When the ZnSe/GaAs heterojunction, strained to GaAs (110) is calculated with HSE06 + spin-orbit coupling (remark: this method failed a lab check: barrier for electrons), the conduction-band offset (GaAs minus ZnSe) is -0.057 eV. Experimentally, the interface of GaAs with ZnSe has a conduction band offset of 0.05 eV (in size, crystalline ZnSe on GaAs(100), photoemission).